hybrid DFT (HSE06) gives a C-for-N substitution adjacent to a C-for-N substitution in w-aluminum nitride (charge -1, spin 1/2, about Cs symmetry, nucleus: Al with 3 N at 1.90 to 1.91 Å and 1 C at 1.96 Å, 4.71 Å from the atom with the most spin) (remark: the isotropic part lacks core polarization) a smallest-magnitude principal component of A(²⁷Al) of 55.5 MHz, a principal ²⁷Al hyperfine coupling of second-largest magnitude of 55.6 MHz and a principal ²⁷Al hyperfine coupling of largest magnitude of 86.4 MHz.